- Cd diffusion along the Σ5 (310)[001] symmetric tilt grain boundary in fcc Cu: r2SCAN (remark: this method missed its lab check) E$_m$ of the Cd–vacancy complex on Cu sites, ∥ [1-30] 1.51 eV, Cd interstitial(cy) migration barrier along [1-30] 1.47 eV